DFT results

compound  case  functional  remark  binding energy of F relative to an interstitial F 4.7 Å into the amorphous Si₃N₄, EF at the valence-band maximum of Al₀.₂₅Ga₀.₇₅N (positive = bound) [eV]
an N dangling bond (backed by two Si) with added F near the interface of Si3N4 on the polar faces of Al0.25Ga0.75N  3.3 Å into the amorphous Si3N4 from interface 1, the metal face, (0001), of Al0.25Ga0.75N against Si3N4  HSE06  one site in one model; the site was built around H, so may be tight; a lower structure may be missing; a nearby site is lower; a lower state of another sort isn't counted; not checked against measurements  1.11